[TPSS] SrCaO2 in P4/mmm: ΔE_mix vs. Fm-3m SrO and Fm-3m CaO = 52.57 meV per atom